Simulation summary

r2SCAN ΔSCF on r2SCAN+rVV10 geometries predicts that an O atom (in O2; bonded to O, and to Si of the surface) of reacted O2 (turned into CH3O2 (with CH3 from the slab, on Si)) on CH3-terminated α-cristobalite SiO2(101) (4.9 Si-CH3/nm²) (surface concentration Γ = 0.61 nm⁻²) (remark: its lab check passed, but had no case like this; other products may be lower) has a core-level O 1s binding energy (from the vacuum level of the adsorbate-free surface, calibrated to one measured line) of 537.96 eV, a core-level O 1s binding-energy shift (relative to the substrate's own line) of 1.14 eV, an initial-state part of the O 1s shift (relative to the substrate's own line) of 1.41 eV and a final-state (screening) part of the O 1s shift (relative to the substrate's own line) of -0.27 eV.